First-principles data

BaSrAl₄O₈ (Imm2, No. 44) | DFT (r2SCAN) (remark: signs depend on the cell's orientation) | piezo coefficient d15 1.9 pC/N | piezo coefficient d24 0.1 pC/N | piezo coefficient d31 0.5 pC/N | piezo coefficient d32 4.6 pC/N | piezo coefficient d33 -10.1 pC/N
Zn₃BeO₄ (Pmn2₁, No. 31) | DFT (r2SCAN) (remark: signs depend on the cell's orientation) | piezo coefficient d15 8.2 pC/N | piezo coefficient d24 8.8 pC/N | piezo coefficient d31 3.6 pC/N | piezo coefficient d32 3.7 pC/N | piezo coefficient d33 -6.8 pC/N
BaAl4O7 (Pmn21) | DFT (r2SCAN) (remark: signs depend on the cell's orientation) | piezo coefficient d15 3.5 pC/N | piezo coefficient d24 11.1 pC/N | piezo coefficient d31 1.7 pC/N | piezo coefficient d32 -0.1 pC/N | piezo coefficient d33 16.4 pC/N
MnSiN₂ (Pna2₁, No. 33) | r2SCAN and HSE06 (remark: signs depend on the cell's orientation) | piezo coefficient d15 -3.9 pC/N | piezo coefficient d24 -2.3 pC/N | piezo coefficient d31 -1.4 pC/N | piezo coefficient d32 -2.5 pC/N | piezo coefficient d33 3.2 pC/N